DFT results

* glassy HfO2, one Ar atom: r²SCAN on r²SCAN+rVV10 geometries (remark: not checked against measurements; a learned potential made the glass) incorporation energy at the lowest-energy site (relative to the isolated gas species, negative if bound, median of 5 supercells) 1.93 eV
* tetragonal P4mm BaTiO3(001) ferroelectric capacitor with Cr(001) electrodes under short-circuit boundary conditions, 16 cation planes thick, ending in TiO2 below and BaO above, bcc Cr strained to fit the film, single domain, polarized away from the top interface, at the interface that the polarization points away from: r²SCAN+rVV10 (remark: not checked against measurements; an interface reacted) distance along the interface normal from the film's last cations to the 1st electrode layer 2.56 Å, buckling of the first electrode layer 0.40 Å, area-normalized Bader charge of the adjacent half-electrode 2.01 e/nm², mean O Bader charge (outermost O sites of the film) -1.25 e, maximum height of the film's O atoms above its outermost cation plane 0.61 Å
* AlMe2Cl adsorbed on a free monolayer of MoS2, coverage 0.72 per nm², intact: r²SCAN+rVV10 (remark: not checked against measurements; counts from the monomer, though the vapour can be largely dimers) energy of adsorption, negative when adsorption is favorable -0.57 eV
* Cl* on Si(100)-(2×1) (1 NH2 + 1 H per dimer, all NH2 on the same side of the row), coverage of 0.85 × 10¹⁴ cm⁻²: r²SCAN+rVV10 (remark: a self-trapped state could be lower; the gap nearly closes, so it's sensitive to the cell and method; a bond of the surface opens) vacuum level shift upon adsorption 0.05 eV, absolute Hirshfeld spin moment of the adsorbate 0.03 μ_B
* bare W(110), reaction Mo(PhEt)2 → C16H19Mo* + H* (by C-H scission; Mo(PhEt)2 = bis(ethylbenzene)molybdenum), 1.13 nm² cell: r²SCAN+rVV10 (remark: crowded by its periodic images) q_Bader of the reacting W atom at the transition state 0.21 e, q_Bader of the reacting C atom at the transition state -0.35 e, q_Bader of the reacting H atom at the transition state -0.11 e
* *H2O + *Br → *HBr + *OH on MoSi2(10-11) (hexagonal, Si-terminated): harmonic transition-state theory on RPBE//rev-vdW-DF2 (remark: the surface itself rearranges) log10 of the forward rate constant in site⁻¹ s⁻¹ at 200 °C and unit coverages 7.4, log10 of the forward rate constant in site⁻¹ s⁻¹ at 300 °C and unit coverages 8.2, log10 of the forward rate constant in site⁻¹ s⁻¹ at 400 °C and unit coverages 8.8
* methylated amorphous SiO2 (a model of SiOCH), with 2.8 Si-CH3 and 1.4 OH per nm², carrying the product of O-H* + Ru(C6H6)(chd) → O-Ru(C6H6)(chd·H)*, reaction Ru(C6H6)(chd·H)* + H2 → Ru(chd·H)(H2)* + C6H6 (with further changes of bonds), surface cell area 1.45 nm², p = 10 Pa: transition-state theory on rev-vdW-DF2//r²SCAN+rVV10 (remark: not checked against measurements; a lower path may exist; one patch of a glass that a learned potential made; other bonds change too; the slab may have a lower form) log10 of the net rate per site in s⁻¹ at 150 °C, ignoring competing reactions -9.4, log10 of the net rate per site in s⁻¹ at 250 °C, ignoring competing reactions -6.8, log10 of the net rate per site in s⁻¹ at 350 °C, ignoring competing reactions -5.0, log10 of the net rate per site in s⁻¹ at 450 °C, ignoring competing reactions -3.7
* a-Si3N4 (NH2 areal density = 4.3 nm⁻², NH areal density = 4.3 nm⁻²), etch step (*N)2SiF2 + HF(g) + NH3(g) → (*N)SiF3 + *NH + NH3(g) (HF breaking the Si-N back bond, with NH3 as the proton's relay; once the site has reacted with 1 HF), at the Si atom initially bonded to two F (1.59, 1.61 Å) and two N (1.73, 1.75 Å), 1.75 Å bond cleaved, 1.16 nm² surface cell: r²SCAN+rVV10 (remark: one patch of a glass that a learned potential made; one site of one small amorphous model; the surface is metastable, as it has a lower form) pre-reaction highest occupied energy level of the slab with respect to vacuum -4.89 eV, lowest unoccupied level of the slab relative to the vacuum level before reaction -0.87 eV
* (2,4-dimethylpentadienyl)(ethylcyclopentadienyl)ruthenium adsorbed on Mo(110), with half a layer of O in threefold hollows (2×1), molecularly adsorbed at 0.89 per nm²: vdW-DF2 (remark: not checked against measurements) energy of adsorption, negative when adsorption is favorable -0.98 eV
* a-InGaZnO (In:Ga:Zn = 1:3:6), In atom (bonded to 6 O; 3.50 Å from the defect) at interstitial H (charge -1; as H on metal; nearest metals Ga at 1.7 Å, Zn at 1.8 Å, Ga at 2.2 Å, Ga at 2.6 Å and In at 3.5 Å): DFT (r2SCAN) (remark: such values missed their lab check, which had only other elements; a learned potential made the glass; usually not the lowest form at this charge) C_Q (e²qQ/h) of ¹¹⁵In -300 MHz, asymmetry ηQ of the quadrupole coupling tensor 0.25
* La5Ni6In11 (Cmmm), r2SCAN structure, axes c < a < b: r²SCAN+SOC + Boltzmann transport with a constant mean free path (remark: not checked against measurements) orbital MR (B ⊥ I, Bλ = 100 T nm, three-axis average) 2.8 %, orbital MR (B ⊥ I, Bλ = 1000 T nm, three-axis average) 73 %, longitudinal orbital magnetoresistance Δρ/ρ at Bℓ = 100 T nm, averaged over three axes 1.3 %, longitudinal orbital magnetoresistance Δρ/ρ at Bℓ = 1000 T nm, averaged over three axes 26 %
* gas-phase dissociation Sn(NMe2)3⁺ → Sn(NMe2)2 + NMe2⁺: ωB97M-V//ωB97X-D3(BJ) (remark: not checked against measurements; a ground state's spin is unsure; the ion is taken intact, though it has a lower isomer) 0 K dissociation energy 3.33 eV
* the reaction RuCl2(CO)3(g) + 3 [Al(CH3)2Cl]2(g) → RuAl2(s) + 4 Al(CH3)Cl2(g) + 3 CO(g) + 8 CH3(g): ωB97M(2) with measured sublimation enthalpies and rev-vdW-DF2's formation energy of the solid (remark: the same calculation in ωB97M-V missed its lab check) enthalpy of reaction at 298 K 15.56 eV
* gas-phase dissociation SeMe(vinyl) → Se(vinyl) + CH3: CCSD(T)//ωB97X-D3(BJ) (remark: not checked against measurements) bond dissociation energy (BDE) at 0 K 2.60 eV
* a-InGaZnO (In:Ga:Zn = 2:1:1), O atom (bonded to 2 In and 1 Ga; to 3 In and 1 Ga without the defect; 3.51 Å from the defect) at interstitial H (charge +1; as a hydroxyl; nearest metals Ga at 2.3 Å, In at 2.4 Å, Ga at 2.5 Å, Ga at 2.8 Å and In at 3.0 Å): DFT (r2SCAN) (remark: such values missed their lab check; a learned potential made the glass) C_Q (e²qQ/h) of ¹⁷O -3.60 MHz, asymmetry ηQ of the quadrupole coupling tensor 0.70
* CNH* → NH* + C* on C-precovered Rh(111) (4.0 C/nm²), surface cell area 1.01 nm²: harmonic transition-state theory on rev-vdW-DF2 (remark: this method missed its lab check on clean surfaces' barriers; the barrier may be too high, as the path starts above the reactants' lowest state; the layer rearranges into a higher form than its reference, and a lower one may exist) log10 of the forward rate coefficient in s⁻¹ at 200 °C -8.4, log10 of the forward rate coefficient in s⁻¹ at 300 °C -4.9, log10 of the forward rate coefficient in s⁻¹ at 400 °C -2.4